{"compound": "V_O with 2 N substituting for 2 adjacent O, near the amorphous Al2O3/amorphous InGa3Zn2O8 interface", "system": "0.7 Å into the amorphous Al2O3 from interface 1", "method": "HISS", "remark": "one site in one model; includes a wider rearrangement of the stack; the same calculation in HSE06 missed its lab check", "defect level (+4/+3) above EV of a-InGa3Zn2O8 [eV]": 1.52}
{"compound": "O vacancy with added NH near the a-HfO2/a-InGa3Zn2O8 interface", "system": "0.7 Å into the amorphous InGa3Zn2O8 from interface 1", "method": "TASK", "remark": "one site in one model; a metastable level in HSE06; the passivant doesn't stay bonded at the defect; includes a wider rearrangement of the stack; the same calculation in HSE06 missed its lab check", "defect level (+4/+3) above EV of a-InGa3Zn2O8 [eV]": 1.61, "defect level (+3/+2) above EV of a-InGa3Zn2O8 [eV]": 1.46}